First-principles data

Compound; Symmetry; System; Theory; Remark; Result
amorphous In-Ga oxide (In:Ga = 3:1); -; "O atom (bonded to 2 In and 1 Ga; 3.92 Å from the defect) at interstitial H (charge -1; as a hydroxyl; nearest metals In at 2.5 Å, In at 2.5 Å, In at 2.8 Å, In at 3.0 Å and In at 3.3 Å)"; LAK on r2SCAN geometries; "such values missed their lab check; a learned potential made the glass; it may ionize in a larger cell; metals trap two of the electrons, and in HSE06 such forms are almost never as stable as charge +1; includes a lasting rearrangement of the glass"; quadrupole coupling C_Q of ¹⁷O 4.17 MHz
amorphous 2:1:3 indium-gallium-zinc oxide; -; O atom (bonded to 2 In and 1 Zn at 1.96 to 2.14 Å), defect-free, quenched sample 3; r2SCAN; "such values missed their lab check; a learned potential made the glass"; "quadrupole coupling C_Q of ¹⁷O -3.61 MHz; field-gradient asymmetry η 0.72"
enol-form 1,1,1,5,5,5-hexafluoroacetylacetone on bare GaN(10-10); -; coverage 1.01 per nm², intact; r2SCAN+rVV10; "not checked against measurements; at best metastable, as a reacted form is lower in r2SCAN+rVV10"; adsorption energy (negative if bound) -2.80 eV
bare GaAs(110); -; band of the umbrella of CH3 bonded to Si (3 modes per cell) at the reacting site after the step SiMe3(NMe2) → SiMe3* + NMe2*, 1.4 nm² cell; r2SCAN+rVV10; the product may have lower forms; "harmonic wavenumber of the band's lowest mode 1235 cm-1; harmonic wavenumber of the band's highest mode 1260 cm-1; harmonic wavenumber (as seen by a field normal to the surface) 1248 cm-1; harmonic wavenumber (as seen by a field parallel to the surface) 1240 cm-1"
diamond cubic Si; Fd-3m; Se on Si's site next to Sn on Si's site, in its lowest form at each charge; HSE06; -; "relaxation volume (charge 0) 14.7 Å³; slope of the formation energy with tensile biaxial strain in the (001) plane (charge 0) -113 meV/%; slope of the formation energy with tensile strain under uniaxial stress along [110] (charge 0, minimum over orientations) -70 meV/%; slope of the formation energy with tensile strain under uniaxial stress along [110] (charge 0, maximum over orientations) -36 meV/%"
amorphous ternary oxide containing gallium and zinc in a mole ratio of 1 to 5; -; "O atom (bonded to 5 Zn; 2.91 Å from the defect) at interstitial H (charge +1; as a hydroxyl; nearest metals Zn at 2.4 Å, Zn at 2.5 Å, Zn at 2.5 Å, Zn at 2.6 Å and Zn at 2.8 Å)"; HSE06 on r2SCAN geometries; "such values missed their lab check; a learned potential made the glass; includes a lasting rearrangement of the glass"; quadrupole coupling C_Q of ¹⁷O 2.90 MHz
dissociation of adsorbed CH₃CHCH₂ into adsorbed CH₂CHCH₂ and adsorbed H on the Si-terminated (011) surface of IrSi (b < a < c setting) precovered with 5.1 Cl per nm²; -; 1.57 nm² cell; rev-vdW-DF2; the layer rearranges into a higher form than its reference, and a lower one may exist; "C-H distance in the transition state (breaking bond) 1.43 Å; magnitude of the transition state's imaginary frequency (rigid slab) 643 cm-1; net Bader charge on the adsorbate in the transition state -0.23 e; zero-point correction to the forward barrier -0.17 eV"
amorphous 1:3:6 indium-gallium-zinc oxide; -; 21 Ga atoms, defect-free, quenched sample 7; r2SCAN; "such values missed their lab check; a learned potential made the glass"; "mean size of the quadrupole coupling C_Q of ⁷¹Ga (over all) 14.3 MHz; mean size of the quadrupole coupling C_Q of ⁷¹Ga (over the 20 bonded to 4 O) 14.6 MHz"
V_O–N complex near the Al₂SiO₅/GaN(0001) interface; -; 0.8 Å into the amorphous Al2SiO5 from interface 1, the Ga face, (0001), of GaN against Al2SiO5; HISS; "one site in one model; the same calculation in HSE06 missed its lab check"; "transition level above valence band of GaN (+2/0) 1.57 eV; transition level above valence band of GaN (0/-1) 2.65 eV"
amorphous Si3N4 with 4.3 NH2 and 4.3 NH per nm²; -; "etch step (*N)SiF3 + HCl(g) → *NH + SiClF3(g) (HCl breaking the last Si-N back bond; once the site has reacted with 2 HF), at the Si that starts bonded to F at 1.57, F at 1.58, F at 1.59 and N at 1.68 Å, whose 1.68 Å bond breaks, 1.16 nm² cell"; rev-vdW-DF2//r2SCAN+rVV10; "not checked against measurements; a proton is already shared or passed in the adsorbed state; one patch of a glass that a learned potential made; one site of one small amorphous model; the reference surface relaxed to a lower form; the surface is metastable, as it has a lower form"; adsorption energy before reaction (negative if bound) -1.03 eV
bare Nb(110); -; reaction W(CO)6 → W(CO)5* + CO* (dissociative adsorption), 1.23 nm² cell; r2SCAN+rVV10; "the saddle covers only a later part of the step; the saddle may be that of another motion"; "Bader charge of the reacting Nb atom at the transition state 0.65 e; Bader charge of the reacting W atom at the transition state 1.44 e; Bader charge of the reacting C atom at the transition state -0.36 e"
gaseous SnCl2(NH2); -; name: amidodichlorotin; G0W0@ωB97X-D3(BJ)//ωB97X-D3(BJ); not checked against measurements; "binding energy of occupied level 1 (counted from the highest, with levels of like energy grouped) 9.1 eV; binding energy of occupied level 2 (counted from the highest, with levels of like energy grouped) 10.5 eV; binding energy of occupied level 3 (counted from the highest, with levels of like energy grouped) 11.3 eV; binding energy of occupied level 4 (counted from the highest, with levels of like energy grouped) 11.7 eV; binding energy of occupied level 5 (counted from the highest, with levels of like energy grouped) 11.9 eV; binding energy of occupied level 6 (counted from the highest, with levels of like energy grouped) 12.2 eV"